Computed values

With r2SCAN+U, we obtain for KFe(HPO3)2 (P63mc) an electric field gradient V_zz at K of -0.096 ×10²¹ V/m², an EFG asymmetry (K) of 0.02, a magnitude of the K quadrupole coupling constant of 0.139 MHz, a K NQR frequency ν_NQR (highest line) of 0.070 MHz, an electric field gradient V_zz at Fe of 1.54 ×10²¹ V/m² and an EFG asymmetry (Fe) of 0.01.